With DFT (PBEsol), we obtain for the band of the bend of OH bonded to two Al (mixed with the rock of CH3 bonded to Si; the lower in wavenumber of 2 such; 2 modes per cell) at the reacting site before the step O-H* + O-SiMe2(NMe2)* → (O)2SiMe2* + HNMe2 (earlier: SiMe2(NMe2)2 binds at O-H and loses NMe2 as HNMe2) on OH-terminated α-Al2O3(0001) with 15.3 bridging OH nm⁻² (1.4 nm² cell) (remark: such values missed their lab check in r2SCAN+rVV10) an intensity-weighted band centre (harmonic) of 814 cm^-1. With DFT (PBEsol), we obtain for the band of the antisymmetric Ga-O stretch of OH bonded to two Ga (mixed with the Ga-O stretch of OH bonded to Ga; 8 modes per cell) on hydroxylated β-Ga2O3(010) slab carrying 5.8 bridging and 5.8 terminal OH groups per square nanometer (1.4 nm² cell) (remark: such values missed their lab check in r2SCAN+rVV10; less sure, as it couples to atoms that were held) an intensity-weighted band centre (harmonic) of 574 cm^-1. Calculations on the band of the Si-O stretch of OH bonded to Si (the lower in wavenumber of 2 such; 3 modes per cell) at the reacting site before the step O-H* + HfCl4 → O-HfCl3* + HCl on α-quartz SiO2(10-10) surface with 7.6 vicinal silanols/nm² (1.3 nm² cell) with DFT (PBEsol) (remark: such values missed their lab check in r2SCAN+rVV10) yield an intensity-weighted band centre (harmonic) of 894 cm^-1. With r2SCAN+rVV10, we obtain for the band of the bend of SiH bonded to four Mo (the lower in wavenumber of 2 such; one mode per cell) at the reacting site after the step SiH2Cl* → SiH2* + Cl* (earlier: SiH2Cl2 dissociates at its bond to Cl) on Mo(110) with no preadsorbed species (1.1 nm² cell) (remark: such values missed their lab check in r2SCAN+rVV10; the product may have lower forms) a harmonic wavenumber of 461 cm^-1 and a harmonic wavenumber after deuteration (H → D) of 334 cm^-1. Calculations on the band of the skeletal bend at C bonded to three C and N (mixed with the rock of CH3 bonded to C; the highest in wavenumber of 3 such; one mode per cell) at the reacting site before the step O-H* + O-SiH2(NHtBu)* → (O)2SiH2* + tBuNH2 (earlier: SiH2(NHtBu)2 binds at O-H and loses NHtBu as tBuNH2) on amorphous InGaZnO4 surface with 6.9 OH groups per nm² (1.2 nm² cell) with r2SCAN+rVV10 (remark: such values missed their lab check in r2SCAN+rVV10; one small patch, and a learned potential made the glass) yield a harmonic wavenumber of 462 cm^-1 and a harmonic wavenumber after deuteration (H → D) of 390 cm^-1. Calculations on a gain peak (mostly the C-C stretch of CH bonded to two C) in the infrared difference spectrum (after less before, reacting groups only, field normal to the surface, 20 cm-1 line width) of the step Si-H* + SiPh(OMe)3 → Si-SiPh(OMe)2* + MeOH on Si(100)-(2×1), with one H on each dimer atom (1.2 nm² cell) with r2SCAN+rVV10 (remark: the product may have lower forms) yield a harmonic wavenumber of 1136 cm^-1. Calculations on the band of the antisymmetric Pt-C stretch of CH3 bonded to Pt (2 modes per cell) at the reacting site after the step Pt(MeCp)Me3 → C9H15Pt* + H* (Pt(MeCp)Me3 dissociates at a C-H bond of the ring's methyl) on Ru(0001) with no preadsorbed species (1.0 nm² cell) with DFT (PBEsol) (remark: such values missed their lab check in r2SCAN+rVV10; the product may have lower forms) yield an intensity-weighted band centre (harmonic) of 556 cm^-1. With r2SCAN+rVV10, we obtain for the band of the Mo-O stretch of O bonded to Mo (one mode per cell) at the reacting site after the step O-H* + O-MoO2Cl* → (O)2MoO2* + HCl (earlier: MoO2Cl2 binds at O-H and loses Cl as HCl) on hydroxylated monoclinic HfO2(-111) with terminal and bridging OH densities of 2.3 and 2.3 nm⁻² respectively (1.3 nm² cell) (remark: such values missed their lab check in r2SCAN+rVV10; other bonds also changed, which the equation doesn't show; the product may have lower forms) a harmonic wavenumber of 1016 cm^-1 and a harmonic wavenumber after deuteration (H → D) of 1016 cm^-1. Calculations on the Si–Si complex (Si_Ge–Si_Ge) in Ge (at the measured lattice, charge 0, D3d symmetry, local vibrational mode: the 2nd highest of 3, shared by the defect's Si and Si, 2-fold degenerate) with HSE06 hybrid DFT yield a vibrational wavenumber in the harmonic approximation using a cell with 64 sites and a single k point of 388 cm^-1. With rev-vdW-DF2, we obtain for the band of the bend of OH bonded to two Zr (the higher in wavenumber of 2 such; one mode per cell) at the reacting site before the step O-HfCl3* + H2O → O-HfCl2(OH)* + HCl (earlier: HfCl4 binds at O-H and loses Cl as HCl) on hydroxylated m-ZrO2(-111) with 4.5 bridging OH/nm² (1.3 nm² cell) (remark: such values missed their lab check in r2SCAN+rVV10) a harmonic wavenumber of 792 cm^-1. Calculations on the band of the wag of BH2 bonded to B and N (the lower in wavenumber of 2 such; 2 modes per cell) at the reacting site after the step N-H* + B2H6 → N-B2H5* + H2 on (0001) face of beta-Si3N4 carrying 6.0 NH2 sites and 6.0 NH sites per nm² (1.5 nm² cell) with r2SCAN+rVV10 (remark: such values missed their lab check in r2SCAN+rVV10; the product may have lower forms) yield an intensity-weighted band centre (harmonic) of 986 cm^-1. With r2SCAN meta-GGA, we obtain for Na on Ga's site in wurtzite GaN [P63mc] (charge -2, C3v symmetry, local vibrational mode: the highest of 7, mostly of atoms other than the defect's Na, 2-fold degenerate) (remark: may lie within the host's longitudinal optical band) a harmonic wavenumber of 784 cm^-1.